Crystal & Space group & System & Method & Remark & Result \\
\hline
cubic W (wolfram) & Im$\bar{3}$m & fully relaxed (110)[001] shear deformation & RPBE & - & true shear stress (at 21% shear strain) 23.2 GPa; true shear stress (at 24.5% shear strain) 25.5 GPa; true shear stress (at 28% shear strain) 26.6 GPa; true shear stress (at 31.5% shear strain) 27.2 GPa; true shear stress (at 35% shear strain) 26.7 GPa; true shear stress (at 38.5% shear strain) 24.8 GPa \\
amorphous SiO$_{2}$ with 4.1 OH per 100 Å² of surface & - & (cyclopentadienyl)tris(dimethylamido)hafnium adsorbed on a full inhibitor layer of trimethoxy(phenyl)silane (bound by SiPh(OMe)3 + H* → SiC8H11O2* + CH4O; 2.1 per nm²), 1.45 nm² surface unit cell & r2SCAN+rVV10 & not checked against measurements; one patch of a glass that a learned potential made; the slab has a lower form & molecular adsorption energy (negative if bound) -0.78 eV \\
H-terminated GaN(0001) & - & reaction AlCl3(g) + H* → AlCl2* + HCl(g) (exchange with a surface group; the molecule's Cl atom bonds to the surface group's H atom, and the rest of the molecule stays on the surface) at a surface Ga atom, H coverage of 3/4 monolayer, surface supercell of 1.05 nm² & ωB97M-V//r2SCAN+rVV10 & not checked against measurements & adsorption energy before reaction (negative if bound) -1.65 eV; reaction energy (from the separated reactants to the separated products) 0.02 eV; reaction energy (from the separated reactants to the adsorbed products, before desorption) -0.68 eV; desorption energy of the gaseous product 0.70 eV \\
gaseous tris(acetylacetonato)indium (In(acac)3) & - & In atom (bonded to 6 O), one molecule in free space & RPBE ΔSCF on r2SCAN+rVV10 geometries & its lab check passed, but lacked some of these elements & core-level In 3d5/2 binding-energy shift (relative to In bonded to 3 C in gaseous InMe3) -0.75 eV \\
GaAs (110) surface, bare before adsorption, with 8.9 × 10¹⁴ Cl atoms/cm² adsorbed & - & removal of one surface atom as GaCl3(g), surface unit cell of 1.35 nm² & HSE06//r2SCAN+rVV10 & not checked against measurements; a rebuilt layer, which a real surface needn't reach; an upper bound & removal energy (at the easiest site found, with any ligands taken from the surface) 0.29 eV \\
D023 Al3Zr & I4/mmm & r2SCAN structure & r2SCAN+SOC & - & product ρλ of resistivity and mean free path (constant mean free path, along a) 16.3 ×10⁻¹⁶ Ω m²; product ρλ of resistivity and mean free path (constant mean free path, along c) 30.4 ×10⁻¹⁶ Ω m²; product ρλ of resistivity and mean free path (constant mean free path, from the conductivity's mean over directions) 19.2 ×10⁻¹⁶ Ω m² \\
acid ionization of [In(NH$_{2}$OH)(H$_{2}$O)$_{5}$]³⁺ in water to H⁺ and the conjugate base [In(NH$_{2}$OH)(OH)(H$_{2}$O)$_{4}$]²⁺ & - & ligand, in any protonation state: hydroxylamine & ωB97M-V/SMD//B3LYP-D4 with 12 explicit outer waters plus a DLPNO-CCSD(T) correction found without them & the same calculation in ωB97M-V/SMD missed its lab check; the method's mean absolute error on like measurements is 1.9 log units & pKa at 25 °C 2.2 \\
the reactant complex of the gas-phase insertion MoOCl3 + SiH2 → MoO(SiH2Cl)Cl2 & - & doublet & PBE0-D3(BJ)//ωB97X-D3(BJ) & not checked against measurements & enthalpy at 298 K relative to the separated reactants -73.9 kJ/mol \\
gas-phase reaction BiH2Cl → BiH + HCl & - & - & transition-state theory on ωB97M-V & not checked against measurements; the products need a change of spin & log10 of the high-pressure rate constant in s⁻¹ (200 °C) -2.4; log10 of the high-pressure rate constant in s⁻¹ (300 °C) 0.4; log10 of the high-pressure rate constant in s⁻¹ (400 °C) 2.4 \\
5-atom Ag cluster adsorbed on H-passivated Si(100)-2×1, one H bonded to every dimer atom & - & prior to any reaction with the substrate & DFT-PBEsol & the same calculation in r2SCAN+rVV10 missed its lab check & energy of the heaped or upright form less the flat-lying form 0.49 eV \\
cubic NiAl (nickel monoaluminide) & Pm$\bar{3}$m & freestanding 1.82 nm (110) film, slab of 9 atomic layers, ordered H adlayer (8.6 atoms/nm²) on the top surface & DFT-r2SCAN & - & height of H above the film's highest atom 0.89 Å; shortest distance from adsorbed H to Ni 1.71 Å; shortest distance from adsorbed H to Al 2.05 Å \\
cubic RuAl (ruthenium monoaluminide) & Pm$\bar{3}$m & under uniaxial tension along [211], all other stress components relaxed & DFT-PBEsol & past the first instability in r2SCAN & true tensile stress (at 15% tensile strain) 25.4 GPa; true tensile stress (at 17.5% tensile strain) 26.2 GPa; true tensile stress (at 20% tensile strain) 26.5 GPa; true tensile stress (at 22.5% tensile strain) 26.2 GPa; true tensile stress (at 25% tensile strain) 25.7 GPa \\
clean copper (111) surface & - & reaction HfCl4 → HfCl3* + Cl* at a full inhibitor layer of butylphosphonic acid (bound by BuPO3H2 → PC4H10O3* + ½ H2; 5.4 per nm²), less one molecule per cell,, 10 Pa gas pressure, 1.48 nm² cell & transition-state theory on rev-vdW-DF2//r2SCAN+rVV10 & not checked against measurements; from a constrained structure, not a true saddle; the inhibitors move aside, over an unknown barrier; the reference layer relaxed to a lower form; the top may be a constrained point on the way into the layer; with estimated vibrations & log10 of the net rate per site in s⁻¹, ignoring competing reactions (150 °C) -9.8; log10 of the net rate per site in s⁻¹, ignoring competing reactions (250 °C) -8.0; log10 of the net rate per site in s⁻¹, ignoring competing reactions (350 °C) -6.8 \\
4H-carborundum & P6$_{3}$mc & Co at the Si position, 4H polytype, charge -1, spin 2, on the hexagonal site of Si, about Cs symmetry, nucleus: Co with 4 C at 1.98 to 2.00 Å, part of the defect and with the most spin & DD-PBE0 on HSE06 geometries & not checked against measurements; the ground state is unsure; rough, as it's sensitive to the k-mesh & quadrupole coupling eQVzz/h of ⁵⁹Co 181 MHz \\
wurtzite Al0.67Sc0.33N with Ga on 8.33% of the cation sites & - & (0001) film at +1% biaxial strain, one quasi-random Al28Sc16Ga4N48 cell, single domain & r2SCAN+rVV10 & - & clamped-ion piezoelectric constant e33 -0.48 C/m²; internal-strain part of the piezoelectric constant e33 3.32 C/m²; clamped-ion elastic constant C33 350 GPa \\
β-phase Si$_{3}$N$_{4}$(0001) with surface group densities of 6.0 nm⁻² (NH$_{2}$) and 6.0 nm⁻² (NH) & - & reaction N-H* + ZrCp(NMe2)3 → N-Zr(C5H5)(NMe2)2* + HNMe2 (first ligand exchange), surface cell area 1.50 nm² & transition-state theory on HSE06-D3(BJ)//r2SCAN+rVV10 & r2SCAN+rVV10 missed its lab check on barriers & log10 of the rate constant of crossing the barrier in s⁻¹ (from the adsorbed state, 100 °C) -1.1; log10 of the rate constant of crossing the barrier in s⁻¹ (from the adsorbed state, 200 °C) 1.7; log10 of the rate constant of crossing the barrier in s⁻¹ (from the adsorbed state, 300 °C) 3.6; log10 of the rate constant of crossing the barrier in s⁻¹ (from the adsorbed state, 400 °C) 5.0 \\
AlH(CH3) adsorbed on Al/Sc-terminated Al3Sc(111) precovered with 16.4 Al per nm² & - & 1.16 nm² cell & r2SCAN+rVV10//rev-vdW-DF2 & the same calculation in rev-vdW-DF2 missed its lab check on clean surfaces; the surface itself rearranges; an adsorbed state may be short-lived & formation energy (against Al(s) and CH4(g)) 0.53 eV; change in adsorption energy from the clean surface (positive if weaker) 0.83 eV \\
amorphous In-Ga-Zn oxide (In:Ga:Zn = 2:2:1) & - & O atom (bonded to 2 In and 1 Ga at 1.79 to 2.21 Å), defect-free, quenched sample 5 & r2SCAN with semicore states & such values missed their lab check; a learned potential made the glass & quadrupole coupling C_Q of ¹⁷O 4.04 MHz \\
orthorhombic TiSi$_{2}$ (titanium disilicide) & Fddd & C54-type structure, setting with b < a < c, sheared along [110] on the (001) plane, remaining stresses relaxed to zero & DFT-r2SCAN & - & strain normal to the plane (at 1.4% shear strain) 0.0 %; strain normal to the plane (at 3.5% shear strain) 0.0 %; strain normal to the plane (at 7% shear strain) 0.1 %; strain normal to the plane (at 10.5% shear strain) 0.2 %; strain normal to the plane (at 14% shear strain) 0.5 %; strain normal to the plane (at 17.5% shear strain) 1.0 % \\
InN (indium mononitride) & - & Ni interstitial & DFT-r2SCAN & - & distance from the Ni atom to its nearest neighbour, N (charge +2) 1.95 Å \\
HfF$_{4}$ ($\bar{1}$11) surface & - & ligand transfer F* + Hhfac → hfac* + HF, which hands hfac to a top Hf atom (originally bonded to 6 F), surface unit cell of 1.78 nm² & transition-state theory on r2SCAN+rVV10 & this method missed its lab check on barriers & log10 of the rate constant of crossing the barrier in s⁻¹ (from the adsorbed state, 150 °C) 4.7; log10 of the rate constant of crossing the barrier in s⁻¹ (from the adsorbed state, 250 °C) 6.1; log10 of the rate constant of crossing the barrier in s⁻¹ (from the adsorbed state, 350 °C) 7.1 \\
an O vacancy near the interface of SiO2 on Si3N4 & - & 1.5 Å into the amorphous SiO2 from interface 1, at a site bonded to 2 Si & DFT-HSE06 & one site in one model; shallow levels aren't counted; includes a wider rearrangement of the stack & stable charge with the Fermi level at the VBM of amorphous Si3N4 2 e; stable charge with the Fermi level at the CBM of amorphous Si3N4 0.00 e \\
orthorhombic YNiGe & Pnma & r2SCAN-optimized geometry with lattice parameters b < a < c & LAK + Boltzmann transport with a constant mean free path & the same calculation in r2SCAN missed its lab check & ordinary weak-field Hall coefficient at 295 K (negative if electron-like) (field along a) 4.49 ×10⁻¹⁰ m³/C; ordinary weak-field Hall coefficient at 295 K (negative if electron-like) (field along b) 0.083 ×10⁻¹⁰ m³/C; ordinary weak-field Hall coefficient at 295 K (negative if electron-like) (field along c) 2.94 ×10⁻¹⁰ m³/C; ordinary weak-field Hall coefficient at 295 K (negative if electron-like) (averaged over directions) 2.51 ×10⁻¹⁰ m³/C \\
gas-phase dissociative electron attachment e⁻ + HfCp2Me → HfCp2⁻ + CH3 & - & - & r2SCAN-D4//ωB97X-D3(BJ) & not checked against measurements & thermochemical threshold energy at 0 K 2.62 eV \\